We ran transition-state theory on rev-vdW-DF2//r²SCAN+rVV10 on RuO4 adsorbed on a full inhibitor layer of butyl(dimethylamino)dimethylsilane (bound by SiMe2(nBu)(NMe2) + H* → SiC6H15* + C2H7N; 2.1 per nm²) on amorphous SiO2 with 4.1 OH per nm² (1.45 nm² cell) (remark: not checked against measurements; one patch of a glass that a learned potential made; the slab has a lower form; with estimated vibrations) and found that its Arrhenius activation energy for molecular desorption (250 °C) is 0.38 eV, its log10 of the rate constant for non-dissociative desorption in s⁻¹ at 150 °C is 10.8, its log10 of the rate constant for non-dissociative desorption in s⁻¹ at 250 °C is 11.7 and its log10 of the rate constant for non-dissociative desorption in s⁻¹ at 350 °C is 12.3.